crystal; theory; remark; result
P63/mmc WSe2(0001) with an Ia-3 Mg3P2(100) overlayer; r2SCAN+rVV10 with HSE06 band edges; -; "valence-band edge of Mg3P2 above that of WSe2 0.558 eV; conduction-band edge of Mg3P2 above that of WSe2 1.37 eV"
R-3m RbNdSe2(10-14) on Fm-3m GeTe(110), fit 2; r2SCAN+rVV10 with HSE06 band edges; 4f levels left out; "valence-band edge of RbNdSe2 above that of GeTe -1.25 eV; conduction-band edge of RbNdSe2 above that of GeTe 0.973 eV"
F-43m GaSb(111)B with a Fm-3m Na2Te(111) overlayer, fit 2; r2SCAN+rVV10 with HSE06 band edges; -; "valence-band edge of Na2Te above that of GaSb -1.22 eV; conduction-band edge of Na2Te above that of GaSb 0.885 eV"
I4/mmm Ca4P2O(001) on Pm-3m BaSnO3(100); r2SCAN+rVV10 with HSE06 band edges; -; "valence-band edge of Ca4P2O above that of BaSnO3 2.88 eV; conduction-band edge of Ca4P2O above that of BaSnO3 2.33 eV"
Fd-3m ZnGa2O4(110) with a Pm-3m SrZrO3(110) overlayer, fit 2; r2SCAN+rVV10 with HSE06 band edges; -; "valence-band edge of SrZrO3 above that of ZnGa2O4 0.271 eV; conduction-band edge of SrZrO3 above that of ZnGa2O4 0.701 eV"
Fd-3m MgIn2S4(100) with a P4/nmm BiOBr(001) overlayer; r2SCAN+rVV10 with HSE06 band edges; -; "valence-band edge of BiOBr above that of MgIn2S4 -0.339 eV; conduction-band edge of BiOBr above that of MgIn2S4 -0.271 eV"
F-43m GaAs(100) with an I-42d SiO2(001) overlayer; r2SCAN+rVV10 with HSE06 band edges; -; "valence-band edge of SiO2 above that of GaAs -3.99 eV; conduction-band edge of SiO2 above that of GaAs 2.53 eV"
I4/mmm Na2HgO2(110) on F-43m InP(110); r2SCAN+rVV10 with HSE06 band edges; -; "valence-band edge of Na2HgO2 above that of InP -2.40 eV; conduction-band edge of Na2HgO2 above that of InP -0.988 eV"
P-3m1 MgO2H2(0001) with a F-43m GaAs(110) overlayer, fit 2; r2SCAN+rVV10 with HSE06 band edges; -; "valence-band edge of GaAs above that of MgO2H2 0.524 eV; conduction-band edge of GaAs above that of MgO2H2 -4.71 eV"
Fd-3m Si(100) with a R-3m GeSb2Te4(0001) overlayer, fit 4; r2SCAN+rVV10 with HSE06 band edges; -; "valence-band edge of GeSb2Te4 above that of Si 1.19 eV; conduction-band edge of GeSb2Te4 above that of Si 0.304 eV"
P42/mnm SnO2(100) with a Fm-3m LiBr(100) overlayer, fit 2; r2SCAN+rVV10 with HSE06 band edges; -; "valence-band edge of LiBr above that of SnO2 1.73 eV; conduction-band edge of LiBr above that of SnO2 5.02 eV"
Amm2 BaTiO3(100) with an I4/mmm Ba2SnO4(001) overlayer, fit 3; r2SCAN+rVV10 with HSE06 band edges; -; "valence-band edge of Ba2SnO4 above that of BaTiO3 0.127 eV; conduction-band edge of Ba2SnO4 above that of BaTiO3 1.03 eV"
C2/c CaGa4O7(100) with a Fm-3m Ar(111) overlayer; r2SCAN+rVV10 with HSE06 band edges; -; "valence-band edge of Ar above that of CaGa4O7 -3.88 eV; conduction-band edge of Ar above that of CaGa4O7 2.05 eV"
P42/mnm SnO2(100) with a Fm-3m BaS(100) overlayer; r2SCAN+rVV10 with HSE06 band edges; -; "valence-band edge of BaS above that of SnO2 2.38 eV; conduction-band edge of BaS above that of SnO2 2.59 eV"
Fm-3m CaF2(110) with a F-43m BAs(110) overlayer, fit 3; r2SCAN+rVV10 with HSE06 band edges; -; "valence-band edge of BAs above that of CaF2 5.73 eV; conduction-band edge of BAs above that of CaF2 -2.01 eV"
F-43m InP(110) with a R-3c IrF3(10-14) overlayer; r2SCAN+rVV10 with HSE06 band edges; -; "valence-band edge of IrF3 above that of InP -0.471 eV; conduction-band edge of IrF3 above that of InP 1.38 eV"